Crystal, Symmetry, Method, Plasma frequency [eV], Root-mean-square Fermi velocity [×10⁵ m/s], Interconnect figure of merit ρλ [×10⁻¹⁶ Ω m²], Plasma frequency along the direction where it is lowest [eV], "ω_p,max [eV]", ρλ along the most favorable axis [×10⁻¹⁶ Ω m²]
V2Al3, P4/m, r²SCAN, 3.49, 3.15, 13.9, 3.23, 3.96, 10.6
IrNa6O8, P-1, r²SCAN, 0.34, 0.54, 264, 0.27, 0.40, 209